{"compound": "L11 PdAg", "system": "neutral Ag antisite on the Pd site (Ag_Pd), 32-site supercell, μ_Pd at the Pd-rich limit", "method": "DFT-HSE06", "remark": "doubtful: it includes the strain energy of another functional's geometry", "formation energy E_f [eV]": 0.24}